PET-OMat-S (machine-learned potential) gives MnFeAs (P-62m) (biaxial ε∥ = -1.5%, (10-10) plane) a strain energy of 3.701 meV per atom and a mean in-plane stress (negative in compression) of -3.092 GPa.
LAK gives Pb2ZrTiO6 (P4/mmm) (at 2.5 GPa) (remark: doubtful) a hole effective mass (harmonic mean over directions) of 0.510 m_e.
MACE-MPA-0 (machine-learned potential) gives AlBAs2 (R3m) a cell volume per atom of 19.0 Å^3/atom.
PET-OMAD-S (machine-learned potential) predicts that TiRh2CuAl8 (Cmmm) has a G_Hill of 52.82 GPa and an isotropic Young's modulus in the Voigt–Reuss–Hill (VRH) scheme of 136.0 GPa.